{"compound": "KAlGeO4", "space_group": "I-4", "method": "r2SCAN", "theoretical Eg^dir [eV]": 4.87}
{"compound": "Ag₂CsPS₄", "space_group": "Ama2", "method": "r2SCAN+rVV10", "theoretical Eg^dir [eV]": 2.24}
{"compound": "niningerite (MgS)", "method": "HSE06", "theoretical Eg^dir [eV]": 4.89}
{"compound": "HfPbS₃", "space_group": "R3c", "method": "HSE06", "theoretical Eg^dir [eV]": 2.14}
{"compound": "As₈O₁₁", "space_group": "P1", "method": "r2SCAN", "theoretical Eg^dir [eV]": 2.83}
{"compound": "NbWNO7", "space_group": "Imm2", "method": "r2SCAN", "theoretical Eg^dir [eV]": 1.71}
{"compound": "NiGe3P4", "space_group": "I-42m", "method": "HSE06", "theoretical Eg^dir [eV]": 0.62}
{"compound": "Ca₂IClF₂", "space_group": "P4mm", "method": "vdW-DF3-opt2", "theoretical Eg^dir [eV]": 4.12}
{"compound": "CoZnLiF₆", "space_group": "P4₂nm", "method": "r2SCAN+U", "theoretical Eg^dir [eV]": 2.19}
{"compound": "NbCaAsSe", "space_group": "P6₃mc", "method": "HSE06", "theoretical Eg^dir [eV]": 1.22, "mass density [g cm⁻³]": 5.67, "formation energy with respect to competing phases [meV per atom]": 376}
{"compound": "CuNa₂KO₂", "space_group": "I4mm", "method": "HSE06", "theoretical Eg^dir [eV]": 3.72}
{"compound": "Au2BiP2", "space_group": "C2/m", "method": "HSE06", "theoretical Eg^dir [eV]": 0.47}
{"compound": "Pb2V2O7", "space_group": "P21/c", "method": "r2SCAN+rVV10", "theoretical Eg^dir [eV]": 3.13}
{"compound": "BeZn₂H₂F₄", "space_group": "C2", "method": "HSE06+D3", "theoretical Eg^dir [eV]": 6.32, "mass density [g cm⁻³]": 3.34}
{"compound": "V₃Al₂K₃O₁₂", "space_group": "Ia3̄d", "method": "HSE06", "theoretical Eg^dir [eV]": 4.87}
{"compound": "Hg6(B3O6)(BO3)", "space_group": "R3", "method": "HSE06", "theoretical Eg^dir [eV]": 4.04}